First-principles data

DFT (PBEsol) gives the (100) facet of Mn-Ni-Zn compound MnNi2Zn (I4/mmm) (5.6 Å thick film) a mean distance to the nearest neighbour of 2.434 Å, a distance between the film's outermost nuclei of 3.921 Å and a shortest distance between two atoms of 2.373 Å.